| crystal | case | functional | remark | result |
|---|---|---|---|---|
| SiHCl₂I + HI → SiCl₂I₂ + H₂ (gas-phase protonolysis) | - | ωB97X-D3(BJ) | - | ΔS of reaction at 1 bar and 298 K -35.3 J/(mol K); change in zero-point energy on reaction -7.9 kJ mol⁻¹ |
| MoCl5 adsorbed on hydroxylated wurtzite ZnO(0001), with 5.6 bridging OH per nm² | coverage 0.92 per nm², intact | r2SCAN+rVV10 | partly dissociated, with a bond stretched by over 18%; the slab has an unscreened polarization field; at best metastable, as a reacted form is lower in r2SCAN+rVV10; a bond of the surface opens | minimum Cl-Zn distance between adsorbate Cl and surface Zn 2.30 Å; minimum Mo-O distance between adsorbate Mo and surface O 1.73 Å; shortest hydrogen bond donated by surface O-H groups, H···Cl distance 2.29 Å; largest-magnitude change in Mo-Cl bond length on adsorption (signed) 0.441 Å |